Computed values

When B3 BeTe is calculated with r2SCAN-L, the average volume per atom is 22.6 Å³ per atom.
We ran r2SCAN meta-GGA on Be$_3$Al$_2$Si$_6$O$_{18}$ in #192 and found that its electronic dielectric constant is 2.42.
When MoSi2-type Hf$_2$Cu is calculated with r2SCAN0, the E$_{form}$ is -0.14 eV per atom.
In experiments on Ag2In2GeSe6 (Cc), the optical gap is 1.55 eV (single crystal, 300 K). When Ag$_2$In$_2$GeSe$_6$ in #9 (on the r2SCAN+rVV10 structure) is calculated with r2SCAN0, the computed VBM–CBM gap is 2.25 eV.